Computed values

crystal, space group, method, volume [Å³/atom]
Ba2Sr3Zn2, Cmmm, DFT-r2SCAN, 43
RaZrO3, Pm-3m, DFT-r2SCAN, 15
EuYbPd2Pb4, Amm2, DFT-r2SCAN, 25
LaMnNi4, Cmmm, DFT-r2SCAN, 15
CoRh3Pt2, C2/m, DFT-r2SCAN, 14
HfFe2Pd8, C2/m, DFT-r2SCAN, 15
Y3Pt2, R-3, DFT-r2SCAN, 24
La2Ag3Au2, C2/m, DFT-r2SCAN, 23